With AM05, we obtain for Zn2CdAl3Bi3Te3 [Cm, no. 8] (remark: doubtful: it includes the strain energy of another functional's geometry) a mixing enthalpy with respect to R3m CdAlBiTe and R3m ZnAlBiTe of -0.952 meV/atom.